Computed values

Formula  Space group  Theory  ρ_calc [g/cm³]  Density of states at the Fermi level [per eV per atom]
Zr3CuBe5  P-62m  MS2  5.11  0.60